Calculated properties

Experimentally, bulk In2O3 (Ia-3) has a band gap of 2.8 eV (indirect).
Task: estimate the LDA result for the (001) facet of In2O3 (diindium trioxide) (#12) (slab thickness = 13.2 Å).
Answer: computed bandgap 0.61 eV

Q: What does HSE06 give for a neutral In antisite on the P site (site 2 of 3) in ordered InP0.5Sb0.5 (#6) (24 atoms per supercell, pure elements as reference) (remark: doubtful: it includes the strain energy of another functional's geometry)?
A: The defect formation enthalpy ΔH_f is 2.20 eV.

Task: estimate the r2SCAN result for W2MoTaB2 (#65).
Answer: E_form -0.40 eV per atom

Q: What does HISS give for CuRh5Y6 (010) (#65) (slab thickness = 21.5 Å)?
A: The computed bandgap is 0.00 eV.

Task: estimate the HSE06 result for a Pb substitutional on In in In2Ba3As4 (#12) (1-in-6 replacement).
Answer: computed largest spacing between adjacent energy levels near the Fermi level 0.449 eV and computed energy of the lowest unoccupied state relative to the highest occupied state 0.000 eV

Task: estimate the HSE06 result for a substitutional Na dopant (12-fold site) in Cr (elemental chromium) (#223) (1-in-32 replacement).
Answer: ΔE_sub 5.89 eV

Task: estimate the WC result for ordered Ta0.25Nb0.75B (#221).
Answer: DOS within ~0.4 eV of E_F 0.222 states/eV per atom

Q: What does PBE0 give for YbHO2 (#11) (remark: 4f levels left out)?
A: The computed bandgap is 6.49 eV.

Task: estimate the WC result for Cu6Pd5Fe (001) (#71) (slab thickness = 5.7 Å).
Answer: net spin moment 0.33 μ_B/atom

Task: estimate the PBEsol result for Zr2N (10-10) (#164) (slab thickness = 8.5 Å).
Answer: E_surf 2.45 J m-2

Q: What does HISS give for In5Ag4 (100) (#12) (slab thickness = 15.0 Å) (remark: doubtful: it includes the strain energy of another functional's geometry)?
A: The E_surf is 0.61 J m-2.

Task: estimate the rVV10 result for an O substitutional on F (site 1 of 3) in Au2MgF8 (#12) (1-in-24 replacement).
Answer: computed largest spacing between adjacent energy levels near the Fermi level 0.553 eV and computed energy of the lowest unoccupied state relative to the highest occupied state 0.553 eV

Task: estimate the HSE03 result for Zr4CoPt (P4/mcc).
Answer: computed bandgap 0.00 eV

Task: estimate the r2SCAN result for AuCd-type PtNb.
Answer: volume per atom 16.2 Å3/atom

Task: estimate the PBEsol result for CsICl6 (#166).
Answer: C13 4.03 GPa, C33 25.12 GPa, C44 2.11 GPa, Poisson's ratio (Voigt–Reuss–Hill average) 0.313, longitudinal acoustic velocity (polycrystalline average) 1.972 km s⁻¹ and aggregate shear-wave velocity V_S 1.028 km s⁻¹

Task: estimate the r2SCAN result for a (110)-cut slab of MgCa4Sr (~8 Å thick, indexed on the ordered crystal's axes, outermost Ca replaced by La).
Answer: workfunction 2.81 eV

Task: estimate the PBEsol result for Y substituting for Nb in rhombohedral KNbO3 (R3m) (1 in 7).
Answer: ΔE_sub 2.90 eV

Q: What does optPBE-vdW give for a Ca substitutional on Mg in Pt6Mg2B (#225) (1-in-8 replacement) (remark: doubtful: it includes the strain energy of another functional's geometry)?
A: The ΔE_sub is -0.50 eV.

Q: What does r2SCAN+SOC give for a neutral Sb vacancy (next to 1 Ga and 3 In) in In4GaAl3Sb8 (R3m) (32-atom cell, from the pure elements) (remark: doubtful: it includes the strain energy of another functional's geometry)?
A: The defect formation enthalpy ΔH_f is 2.55 eV.

Q: What does HSE06 give for Ga3Rh4Sc (10-10) (#166) (slab thickness = 6.2 Å)?
A: The workfunction is 4.14 eV.

Q: What does MACE-MPA-0 (machine-learned potential) give for Au2SeSO8 (#81)?
A: The E_form is -0.69 eV per atom.

Task: estimate the HSE06+D3 result for a two-dimensional structure of NbS2F2 (#2) (layer count 2).
Answer: computed bandgap 2.87 eV

Q: What does HSE06 give for a neutral native Zn interstitial in ZnAgAu6Sr2 (#12) (30 atoms per supercell, pure elements as reference) (remark: doubtful: it includes the strain energy of another functional's geometry)?
A: The defect formation enthalpy ΔH_f is -0.51 eV.

Task: estimate the PBEsol result for a Cd substitutional on Mn in orthorhombic lanthanum manganese oxide (1-in-8 replacement).
Answer: ΔE_sub 1.73 eV

Task: estimate the SOGGA result for NiCoRu (100) (#12) (slab thickness = 5.2 Å).
Answer: DOS within ~0.2 eV of E_F 1.819 states/eV per atom, spin polarization around the Fermi energy 3.73 % and largest on-site spin moment 1.537 μB

Q: What does BEEF-vdW give for MoZrHfN3 (#187)?
A: The DOS within ~0.4 eV of E_F is 0.555 states/eV per atom.

Q: What does r2SCAN+D3(BJ) give for a two-dimensional structure of BiTe2Br4 (#2) (layer count 2)?
A: The cleaving energy is 0.29 J m-2.

Q: What does r2SCAN give for IrCs2FCl5 (100) (#107) (slab thickness = 10.7 Å)?
A: The largest on-site spin moment is 0.569 μB.

Q: What does r2SCAN+rVV10 give for the (100) surface of CoPdNi (C2/m) (5.3 Å film)?
A: The DOS within ~0.2 eV of E_F is 0.882 states/eV per atom, the spin polarization around the Fermi energy is -70.22 % and the largest on-site spin moment is 2.152 μB.

Q: What does r2SCAN give for D022 titanium trialuminide?
A: The DOS within ~0.4 eV of E_F is 0.427 states/eV per atom.

Q: What does r2SCAN give for a neutral Y vacancy (next to 2 N and 4 O) in Y3NO3 (R-3m) (28-atom cell)?
A: The mean outward displacement of first-shell atoms from the defect site is 0.232 Å and the largest displacement of a host atom is 0.330 Å.

Task: estimate the PBEsol result for Zn2CdMgS4 (#121).
Answer: B_0 68 GPa